First-principles data

We ran PET-MAD-S 1.6 (machine-learned potential) on a neutral Ag vacancy (next to 3 Ag and 9 Au) in PdAu7Ag4 [P-1] (24-atom cell, from the pure elements) and found that its formation energy is 0.71 eV.
We ran r2SCANh on a neutral hafnium vacancy (VHf) (site 4 of 4) in ordered HfS1.25Te0.75 [Pm] (calculated in a cell of 24 atoms) and found that its calculated maximum bandgap in the neighbourhood of the Fermi energy is 0.816 eV and its calculated HOMO-LUMO gap is 0.816 eV.
We ran HISS on a neutral rhodium vacancy (VRh) in Rh2CrSe4 [P-1] (calculated in a cell of 28 atoms) and found that its net spin magnetic moment per cell is 1 μ_B and its maximum local spin moment is 3.498 μ_B.
When a neutral palladium vacancy (VPd) (site 1 of 5) in Bi3Pd12Cr [P4/mmm] (vs. pure elements, 32 atoms/cell) is calculated with PET-OMat-S (machine-learned potential), the formation energy is 1.68 eV.
When Zn2PBr [P-4m2] is calculated with r2SCAN, the calculated maximum bandgap in the neighbourhood of the Fermi energy is 1.966 eV and the calculated HOMO-LUMO gap is 1.966 eV.
When the (10-10) surface plane of AlIrTa [P-62m] (19.3 Å thick film) is calculated with MVS, the work function is 4.58 eV.
When TiW2Mn [P4/nmm] is calculated with PBEsol, the C33 is 428.2 GPa, the C44 is 83.90 GPa and the ν_VRH is 0.333.
We ran SevenNet-0+D3(BJ) (machine-learned potential) on a 2D sheet of Sb2S2Te [R3m] (1 layer thick) and found that its ΔH_f is -0.22 eV/atom.
When Lu2GeSiO7 [Cm] is calculated with RS-DDH, the calculated maximum bandgap in the neighbourhood of the Fermi energy is 7.452 eV and the calculated HOMO-LUMO gap is 7.452 eV.
We ran r2SCAN+rVV10 on the (100) surface of CoPdNi [C2/m] (10.6 Å film) and found that its D(E) averaged from about 0.2 eV below to about 0.2 eV above E_F is 0.879 states/eV per atom, its electron spin polarization in an energy window around E_F is -69.03 % and its maximum local spin moment is 2.128 μ_B.
We ran HSE06 on Hg2CdC3N6 [C2/m] and found that its ρ_calc is 6.288 g/cm3, its average distance from each atom to its closest neighbor is 1.525 angstrom, its lattice constant a is 6.319 angstrom, its b-axis lattice constant is 10.94 angstrom, its c lattice constant is 5.280 angstrom and its interaxial angle β in the conventional cell is 113.5 deg.
We ran BEEF-vdW on a neutral oxygen vacancy (VO) in AlWBa2O6 [I4/mmm] (calculated in a cell of 30 atoms) and found that its D(E) averaged from about 0.4 eV below to about 0.4 eV above E_F is 0.493 states/eV per atom.
We ran PBEsol on a silver-for-gold substitution (AgAu) (site 3 of 4) in Au8Pd3 [C2/m] (1 of 24 replaced) and found that its substitution energy E_sub is -0.04 eV.
When the (010) surface plane of ordered Sr0.5Ca0.5O2 [C2/m] (4.7 Å thick film) is calculated with HSE06, the CBM depth below vacuum is 0.84 eV.
We ran LDA on neutral antisite manganese on the lithium sublattice (MnLi) in MnLiAs [P4/nmm] (calculated in a cell of 24 atoms) and found that its D(E) averaged from about 0.4 eV below to about 0.4 eV above E_F is 0.448 states/eV per atom, its electron spin polarization in an energy window around E_F is -17.98 %, its net spin magnetic moment per cell is 4.049 μ_B and its maximum local spin moment is 3.543 μ_B.
We ran PBEsol on ordered Ge1.5Si1.5C [Pmm2] and found that its mean atomic volume is 15.7 Å³/atom.